- LaAuO (#129), (101) slab, 3.5 Å film: HSE06 hybrid DFT surface energy per unit area 0.64 J/m^2
- Al3PAs2 (#44), (010) slab, 11.9 Å film: MACE-MPA-0+D3(BJ) (machine-learned potential) surface energy per unit area 0.87 J/m^2
- Mn3Ge (Pm-3m), (311) surface, 6.5 Å film: DFT (PBEsol) (remark: doubtful) surface energy per unit area 2.25 J/m^2
- NiAl2 (#139), (100) slab, 6.0 Å film: EAM (force field) surface energy per unit area 1.37 J/m^2
- TiWB2 (#38), (110) slab, 6.6 Å film: DFT (PBEsol) surface energy per unit area 3.54 J/m^2
- ordered Zr0.5Ti0.5Si (#31), (100) slab, 7.4 Å film: r2SCAN meta-GGA (remark: doubtful: it includes the strain energy of another functional's geometry) surface energy per unit area 1.92 J/m^2
- Nb2Ru (#139), (001) slab, 9.6 Å film: optB88-vdW (remark: doubtful: it includes the strain energy of another functional's geometry) surface energy per unit area 3.14 J/m^2
- Fr2ScInCl6 (#225), (110) slab, 7.7 Å film: HSE06 hybrid DFT surface energy per unit area 0.09 J/m^2